Computed values

formula & space group & case & functional & remark & surface energy σ [J/m2] \\
\hline
Sr16Bi8Sc7RhO48 & P-1 & (-111) surface & r²SCAN & may be polar & 1.25 \\